DFT results

The (001) surface of SrLa2SnO6 (P21/c) (9.0 Å film) was studied in r²SCAN+D3(BJ), where its ionization energy equals 5.21 eV.
Within r²SCAN+rVV10, Au(Si) in Mg2SiO4 (P-3m1) (sublattice concentration 1/6) is found to have a theoretical widest gap near the Fermi level of 1.987 eV and a theoretical gap between filled and empty levels of 1.379 eV. Experimentally, undoped Mg2SiO4 (forsterite, Pnma) has a band gap of 8.7 eV (300 K, normal-incidence specular reflectance).
Within DFT (LDA), intermetallic ZrMnZn3Cu (R3m) is found to have a magnetic moment of 0.32 μB per atom.
A 2D form of calcium thallium iodide (CaTlI3) (P21/m) (1-layer-thick film) was studied in r²SCAN+rVV10, where its electron effective mass equals 1.09 electron masses.
Within DFT-r2SCAN, Al(i)^0 in ordered SrPtGa0.5Al0.5 (C2/c) (24-atom cell, μi = μi(pure element)) is found to have a formation energy of 1.64 eV.
Au(Si) (site 2 of 2) in SiO2 (P212121) (sublattice concentration 1/16) was studied in DFT-HSE06 (remark: doubtful: it includes the strain energy of another functional's geometry), where its substitution energy equals 13.11 eV.
Within DFT-r2SCAN, the (101) surface of intermetallic Ti5CrRh4 (P4/mmm) (film 11.7 angstroms in thickness) (remark: doubtful) is found to have a surface energy of 2.29 J/m².
Within DFT-r2SCAN, a neutral F interstitial in Sr2CdO3 (Immm) (30-atom cell, from the pure elements) is found to have a formation energy of -1.06 eV.
Within PET-OMAD-S (machine-learned potential), ordered CaZnSi0.5Ge0.5 (P-6m2) is found to have an elastic constant C44 of 38.81 GPa, a Poisson's ratio (Hill average) of 0.187, a longitudinal speed of sound in a polycrystal of 5.160 km/s, a transverse speed of sound in a polycrystal of 3.203 km/s and an elastic Debye temperature of 383.2 K.
Within DFT-r2SCAN, S substituting for P in BeSiP2 (I-42d) (1 in 32) is found to have a lattice constant a of 5.116 Å, a lattice constant c of 10.17 Å, a mean distance from the doped site to its 4 nearest neighbours of 2.267 Å and a change in volume per atom of -0.312 %.
Within rev-vdW-DF2, PbBi2Te2Se2 (P2/m) is found to have a formation energy of -0.33 eV per atom.
Fe substituting for Pt in NiAs-type PtSn (P63/mmc) (1 in 16) was studied in DFT-HSE06, where its density of states within about 0.4 eV of the Fermi level equals 0.292 states/eV per atom, its spin polarisation near the Fermi level equals -3.46 % and its largest spin moment on one atom equals 2.999 μB.
Within DFT-r2SCAN, the (110) surface of cadmium tin telluride (CdSn4Te5) (I4) (film 7.0 angstroms in thickness) is found to have an ionization energy of 4.45 eV.
The (001) surface of SrGeN2 (P21/c) (5.2 Å film) was studied in DFT-HSE06, where its theoretical smallest direct gap equals 2.350 eV.
Within DFT-PBEsol, V(Y)^0 (next to 3 Sc and 9 Y) in intermetallic Y3Sc2 (R-3m) (35-atom simulation cell) is found to have a density of states within about 0.4 eV of the Fermi level of 1.623 states/eV per atom.
intermetallic SrRu2Ga5 (C2/m) was studied in HISS, where its density of states within about 0.4 eV of the Fermi level equals 0.416 states/eV per atom.
Within DFT-PBEsol, the (010) surface of Fe5Ni6Cu (Cmmm) (10.5 Å film) is found to have a density of states within about 0.2 eV of the Fermi level of 0.922 states/eV per atom, a spin polarisation near the Fermi level of -52.80 % and a largest spin moment on one atom of 3.031 μB.
Within DFT-PBEsol, the (010) surface of vanadium sulfide (V3S4) (C2/m) (film 4.8 angstroms in thickness) (remark: not the ground state) is found to have a work function of 5.06 eV.
Within r²SCAN+SOC, the (10-10) surface of Ca4Pt3Ag (R-3m) (7.1 Å film) (remark: doubtful: it includes the strain energy of another functional's geometry) is found to have a surface energy of 0.94 J/m².
Pt(Au)^0 in calcium platinum gold nitride (Ca2PtAuN) (P4/mmm) (30-atom cell, μi = μi(pure element)) was studied in optB86b-vdW (remark: doubtful: it includes the strain energy of another functional's geometry), where its formation energy equals 0.05 eV.
Within vdW-DF-C09, intermetallic Pt2Cu3 (P42/m) is found to have a density of states within about 0.2 eV of the Fermi level of 0.559 states/eV per atom.
Ni(Zn) in zinc oxide (ZnO) (F-43m) (sublattice concentration 1/27) was studied in DFT-HSE06 (remark: doubtful), where its theoretical widest gap near the Fermi level equals 1.381 eV. In the lab, undoped ZnO (zinc blende, F-43m) shows a band gap of 3.27 eV.
Within DFT-PBEsol, a 2D form of ordered Hf0.25Zr0.75S2 (P2/m) (1-layer-thick film) is found to have an electron affinity of 5.36 eV.
Co(Pt) (4-fold site) in calcium titanium platinum silicide (Ca2TiPt3Si4) (C222) (sublattice concentration 1/9) was studied in DFT-r2SCAN, where its density of states within about 0.4 eV of the Fermi level equals 0.506 states/eV per atom.